Calculated properties

| formula | symmetry | system | theory | result |
|---|---|---|---|---|
| MoTe₄Br | - | two-dimensional crystal, uniaxial ΔL/L_0 = +1% along the in-plane direction orthogonal to a shortest lattice vector | PBEsol | ionization potential 4.97 eV |
| Mo4S7Se | P3m1 | -4.5% biaxial strain in the (0001) plane | LDA | calculated smallest direct gap 1.338 eV |
| ordered In₀.₅Ga₀.₅N | P4̄m2, #115 | - | PET-MAD-S 1.6 (machine-learned potential) | bulk modulus B 161 GPa |
| SbVS₄ | P6̄m2, #187 | - | r²SCAN | net magnetization 0.17 Bohr magnetons per atom |